Simulation summary

Crystal  Space group  Case  Theory  Mean distance from V to its 6 nearest neighbours [Å]
VMoP2  Pmc21  2 + 2 superlattice  r2SCAN  2.395
VSn3O8  Immm  -  r2SCAN  1.957
VRuIr2O8  Immm  -  r2SCAN  1.938